Simulation summary

GGA-PBEsol gives ZrPb₂GeN₄ in Cm, monoclinic a minimum distance from N to its nearest neighbors of 1.838 Å and a longest N bond length in the first coordination shell of 2.319 Å.
GGA-PBE gives KNbO3 in Amm2 an elastic Debye temperature θ_D of 443.9 K.